Simulation summary

HSE06 run on rhombohedral molybdenum disulfide, Mo-site P (P_Mo) (remark: this method missed its lab check on levels) finished: PL band width W(300 K) for electron capture by the 0 state = 0.17 eV
DD-RSH-CAM run on HfO2 [Pca21], Ru on Hf's site finished: PL band width W(300 K) for electron capture by the 0 state = 0.67 eV
HSE06 run on sapphire (alumina), interstitial Mn atom (Mn_i) (remark: a lower state may be missing; this method missed its lab check on levels) finished: PL band width W(300 K) for electron capture by the +4 state = 0.77 eV
HSE06 run on α-silicon nitride, interstitial Cr atom (Cr_i) (remark: a lower state may be missing; this method missed its lab check on levels) finished: PL band width W(300 K) for electron capture by the +2 state = 0.68 eV
HSE06 run on C [Fd-3m], interstitial Mn (remark: a lower state may be missing; this method missed its lab check on levels) finished: spectral width of the emission at T = 300 K (h⁺ capture, initial q = -1) = 0.35 eV
DD-RSH-CAM run on ordered Ge0.25Si0.75 [P-4m2], Si-site Cr (Cr_Si), ordered alloy, Wyckoff position 2g with 2 Si and 2 Ge neighbors at an average distance of 2.38 Å (remark: this method missed its lab check on levels) finished: spectral width of the emission at T = 300 K (h⁺ capture, initial q = -1) = 0.21 eV
DD-RSH-CAM run on HfZrO4 [Cmmm], Mg on Zr's site finished: PL band width W(300 K) for electron capture by the -1 state = 0.81 eV
HSE06 run on Cu2O [Pn-3m], Ga on Cu's site finished: PL band width W(300 K) for electron capture by the +1 state = 0.27 eV
HSE06 run on silicon-I, substitutional Y dopant (Y_Si) (remark: not converged with the cell's size; a charge may not be stable; not checked against measurements) finished: PL band width W(300 K) for electron capture by the 0 state = 0.28 eV
HSE06 run on zinc-blende ZnSe, interstitial Mo atom (Mo_i) (remark: a lower state may be missing; this method missed its lab check on levels) finished: spectral width of the emission at T = 300 K (h⁺ capture, initial q = +1) = 0.30 eV
HSE06 run on ordered In0.75Al0.25As [P-43m], As-site Sn (Sn_As), ordered alloy (remark: not checked against measurements) finished: PL band width W(300 K) for electron capture by the 0 state = 0.25 eV
HSE06 run on ordered In0.125Al0.875N [Cm], interstitial W atom (W_i), ordered alloy (remark: a lower state may be missing; this method missed its lab check on levels) finished: PL band width W(300 K) for electron capture by the +3 state = 0.56 eV
HSE06 run on B-niobium pentoxide [C2/c], interstitial Si atom (Si_i) (remark: a lower state may be missing; this method missed its lab check on levels) finished: spectral width of the emission at T = 300 K (h⁺ capture, initial q = +3) = 0.72 eV
HSE06 run on rhombohedral lithium niobate [R3c], Li-site Ga (Ga_Li) finished: spectral width of the emission at T = 300 K (h⁺ capture, initial q = +1) = 0.60 eV
HSE06 run on ScAl7N8 [Cm], Ni on Sc's site, an ordered alloy (remark: this method missed its lab check on levels) finished: PL band width W(300 K) for electron capture by the 0 state = 0.60 eV
HSE06 run on 2H-tungsten diselenide [P63/mmc], W-site Ag (Ag_W) (remark: a lower state may be missing) finished: PL band width W(300 K) for electron capture by the 0 state = 0.18 eV
HSE06 run on anatase TiO2 [I41/amd], Mn on Ti's site (remark: this method missed its lab check on levels) finished: spectral width of the emission at T = 300 K (h⁺ capture, initial q = -1) = 0.74 eV
HSE06 run on 2H-tungsten disulfide [P63/mmc], S-site Bi (Bi_S) (remark: not checked against measurements) finished: PL band width W(300 K) for electron capture by the 0 state = 0.16 eV
HSE06 run on rhombohedral yttrium oxyfluoride, interstitial C atom (C_i) (remark: a lower state may be missing; this method missed its lab check on levels) finished: spectral width of the emission at T = 300 K (h⁺ capture, initial q = +1) = 0.90 eV
DD-RSH-CAM run on wurtzite aluminum nitride, Al-site Pb (Pb_Al) (remark: a charge may not be stable; this method missed its lab check on levels) finished: spectral width of the emission at T = 300 K (h⁺ capture, initial q = 0) = 0.65 eV
DD-RSH-CAM run on YAG (YAG) [Ia-3d], interstitial Na atom (Na_i) (remark: a lower state may be missing; the carriers may be the host's own; this method missed its lab check on levels) finished: spectral width of the emission at T = 300 K (h⁺ capture, initial q = 0) = 0.68 eV
DD-RSH-CAM run on ZnTe (zinc telluride) [F-43m], Zn-site W (W_Zn) finished: PL band width W(300 K) for electron capture by the +1 state = 0.26 eV
HSE06 run on zinc-blende aluminum arsenide [F-43m], Al-site Ta (Ta_Al) finished: PL band width W(300 K) for electron capture by the +1 state = 0.22 eV
HSE06 run on zinc-blende Ge0.5Si0.5, Si-site Ag (Ag_Si) finished: spectral width of the emission at T = 300 K (h⁺ capture, initial q = -1) = 0.20 eV